Within r2SCAN+rVV10, the reaction Al* + F* + Sn(acac)2(g) → Al(acac)* + SnF(acac)(g) at a top Al atom (originally bonded to 3 O and 3 F) on fluorinated α-Al2O3(0001), with 15.3 F per nm² (1.37 nm² cell) (remark: not checked against measurements) is found to have a ligand uptake energy (negative = exothermic) of 1.40 eV.